First-principles data

Calculations on an Al atom (in C4H10AlO; bonded to O and C, and to 2 Al of the surface) of the adsorbed product of the step AlMe2(OiPr) → AlMe(OiPr)* + Me* on clean Al(111) (coverage 0.91 per nm²) with r2SCAN on r2SCAN+rVV10 geometries (remark: the product may have lower forms) yield a net Bader charge of the aluminum atom in the ground state of 1.40 e, an Al Bader charge (core-hole state, incl. hole charge) of 0.40 e and a change in adsorbate Bader electron population from the ground state to the core-hole state (overestimates electron transfer) of 1.80.